Ba2V3O9 [P2_1] by r2SCAN+U -> net moment 0.0 μB per atom
LaYO2(O2) [Cm] by r2SCAN0 -> net moment 0.0 μB per atom
Lu2ZnN [Cmcm] by r²SCAN -> net moment 0.0 μB per atom
Mn8Co [I4/mmm] by r2SCAN+rVV10 -> net moment 0.0 μB per atom
scheelite-type CaZnF4 by GGA-PBEsol -> net moment 0.0 μB per atom
Ag6ZnIn2 [P4_2/mnm] by r²SCAN -> net moment 0.0 μB per atom
SbO(PO4) [P212121] by r²SCAN -> net moment 0.0 μB per atom
BaLa2Cu2O6 [I4/mmm] by r2SCAN+U -> net moment 0.0 μB per atom
NaGaGe2O6 [C2/c] by r2SCANh -> net moment 0.0 μB per atom
HfMoC2 [P6_3/mmc] by r²SCAN -> net moment 0.0 μB per atom
Y3CoO6 [Cmc2_1] by r²SCAN -> net moment 0.4 μB per atom
YCrB4 [Pbam] by revTPSS -> net moment 0.0 μB per atom
spinel MgRh2O4 [Fd-3m] by r2SCANh -> net moment 0.0 μB per atom
Ga2GeO5 [P-1] by r2SCAN+rVV10 -> net moment 0.0 μB per atom
Cs6RbAs [C2/c] by r²SCAN (remark: the magnetic order is undecided) -> net moment 0.1 μB per atom
Ba2MgTe3 [Pnma] by r²SCAN -> net moment 0.0 μB per atom